First-principles data

At the LAK ΔSCF on r2SCAN geometries level, a Ga atom (neighbours O at 1.79, 1.80, 1.89 and 1.93 Å; nearest metal In at 3.04 Å) in InGaZnO4 (amorphous, low density, 5.53 g/cm³) (defect-free, melt-quenched sample 5) (remark: not checked against measurements; a learned potential made the glass) shows a Ga 2p binding energy relative to the average for gallium in the defect-free film of 0.52 eV.